DFT results

[ωB97X-D3(BJ)] gaseous Fe(CO)4(SMe2), name: tetracarbonyl(dimethyl sulfide)iron: largest C-Fe-S angle = 179 degrees